First-principles data

1. SiO₂(101) (α-cristobalite, single SiOH: 4.9 nm⁻²), intact adsorbed HfCl4, surface concentration Γ = 0.61 nm⁻²: r2SCAN on r2SCAN+rVV10 geometries shift of the vacuum level by the adsorbate (relative to the adsorbate-free surface) 0.38 eV